Calculated properties

compound; symmetry; case; functional; remark; result
Nb3Ni5Sb5; C2; molybdenum substitutional on niobium (Mo_Nb) (site 1 of 2), site fraction 1/6; r2SCAN; -; "lattice constant a 13.01 angstrom; unit-cell edge length b 5.932 angstrom; c 9.217 angstrom; ⟨dNN⟩ (dopant site, 4-fold coordination) 2.441 angstrom; relative change in mean atomic volume -0.602 %"
Mg2Sc2Ir4B; I4/mmm; (101) facet, 14.0 Å slab; HSE12s; doubtful: it includes the strain energy of another functional's geometry; E_surf 1.72 J m-2
La2RuNi3Si4; P-4m2; neutral La vacancy, 30-atom cell; PBEsol; -; DOS within ~0.4 eV of EF 0.488 states/eV per atom
Ga2Si2O7; P2_1/c; lead substitutional on gallium (Pb_Ga), site fraction 1/8; HSE06; -; "theoretical width of the largest electronic gap close to EF 2.415 eV; theoretical gap between the highest occupied and lowest unoccupied levels 1.225 eV; total magnetization of the cell 1 μB; maximum site-projected spin moment 0.196 μB"